{"formula": "clean C54 TiSi2(001) surface", "case": "Ti atom (bonded to 4 F, and to 2 Si of the surface) of intact adsorbed TiF4, adsorbed at a surface density of 0.64 × 10¹⁴ per cm²", "xc": "RPBE ΔSCF on r2SCAN+rVV10 geometries", "remark": "its lab check passed, but had no case like this; the thin slab distorts; the surface is metastable, as it has a lower form; less sure for a transition metal in a compound", "XPS chemical shift of Ti 2p3/2 from the substrate component [eV]": 2.18}
{"formula": "hydroxylated anatase TiO2(001), with 4.7 terminal OH per nm²", "case": "surface Ti atom (bonded to 6 O; 1.6 Å below the adsorbate-free surface's top heavy atom) beside intact adsorbed HfCl4, coverage 0.78 per nm²", "xc": "HSE06 ΔSCF on r2SCAN+rVV10 geometries", "remark": "its lab check passed, but had no case like this; the real surface's full reconstruction is left out; less sure, as electrons probably drifted into a level that the hole pulls down; less sure for a transition metal in a compound", "XPS chemical shift of Ti 2p3/2 from the substrate component [eV]": 0.23}